First-principles data

We ran DFT-r2SCAN on MnFePd<sub>6</sub> intermetallic in Fm-3m and found that its bulk modulus is 175 GPa. When TlNiSb2 in P-4m2 (on the lattice of TlAlSb2) is calculated with DFT-PBEsol, the density of states within about 0.2 eV of the Fermi level is 0.531 states/eV per atom, the mean Fermi velocity is 4.178 10⁵ m/s, the shear modulus (Hill average) is 9.34 GPa, the Young's modulus (Hill average) is 23.33 GPa, the elastic constant C11 is 62.69 GPa and the elastic constant C12 is 6.63 GPa. When As1 In4 P1 Sb2 in R3m is calculated with DFT-PBEsol (remark: doubtful), the density of states within about 0.2 eV of the Fermi level is 0.045 states/eV per atom. We ran DFT-r2SCAN on Mn<sub>3</sub>Fe<sub>3</sub>Sn<sub>2</sub> intermetallic in P4mm (remark: doubtful: it includes the strain energy of another functional's geometry) and found that its energy of formation is 0.11 eV per atom. When the scandium ruthenium iridium phosphide Sc<sub>3</sub>RuIr<sub>2</sub>P<sub>3</sub> in Amm2 is calculated with DFT-PBEsol, the density of states within about 0.2 eV of the Fermi level is 0.509 states/eV per atom. When ordered InP<sub>0.2</sub>As<sub>0.8</sub> in I-4m2 is calculated with AM05 (remark: doubtful: it includes the strain energy of another functional's geometry), the energy of formation is -0.21 eV per atom. When LiRh<sub>3</sub> intermetallic in Imm2 (+1.6% biaxial strain in the (100) plane, other dimensions held) is calculated with PET-MAD-S 1.6 (machine-learned potential), the energy relative to the unstrained cell is 8.351 meV/atom and the mean in-plane stress, positive in tension is 6.025 GPa. We ran DFT-r2SCAN on Ba2SrTi3O9 in Pm and found that its lattice constant a is 3.995 Å, its lattice constant b is 3.957 Å, its lattice constant c is 11.99 Å, its density is 5.696 g/cm³, its mean distance to the nearest neighbour is 2.075 Å and its β of the conventional cell is 90.17 °. When B2 RbCl (-0.5% biaxial strain in the (110) plane) is calculated with DFT-PBEsol, the density is 3.439 g/cm³, the mean distance to the nearest neighbour is 3.350 Å, the shortest distance from Rb to its first shell of neighbours is 3.350 Å, the longest distance from Rb to its first shell of neighbours is 3.370 Å and the strain normal to the (110) plane is 0.372 %. In the lab, unstrained RbCl (NaCl type, Fm-3m) shows a density of 2.76 g/cm³. When As3 Ga3 In1 P1 in Pmm2 is calculated with DFT-PBE, the lattice constant a is 4.102 Å, the lattice constant b is 8.192 Å, the lattice constant c is 5.803 Å, the density is 4.936 g/cm³ and the mean distance to the nearest neighbour is 2.462 Å. We ran DFT (LDA) on the copper gallium oxide CuGaO<sub>2</sub> in R3m and found that its energy of formation is -1.25 eV per atom. We ran DFT-PBE on the strontium calcium hafnium oxide SrCaHf<sub>2</sub>O<sub>6</sub> in P4/mmm (remark: without LO-TO splitting) and found that its top optical phonon is 801 cm⁻¹. When the strontium scandium lead oxide SrSc<sub>2</sub>PbO<sub>6</sub> in R32 is calculated with MACE-MPA-0 (machine-learned potential) (remark: without LO-TO splitting), the top optical phonon is 683 cm⁻¹. When InGaAl3As5 in Imm2 is calculated with PET-MAD-S 1.6 (machine-learned potential), the volume is 23.9 Å³ per atom. We ran DFT-PBE on the calcium aluminum germanide CaAl<sub>2</sub>Ge<sub>2</sub> in P-3m1 and found that its density of states within about 0.2 eV of the Fermi level is 0.113 states/eV per atom. We ran PET-OMat-S (machine-learned potential) on ordered Mg<sub>0.5</sub>Cd<sub>0.5</sub>S in R3m (-2% biaxial strain in the (0001) plane) and found that its energy relative to the unstrained cell is 5.834 meV/atom and its mean in-plane stress, positive in tension is -1.955 GPa.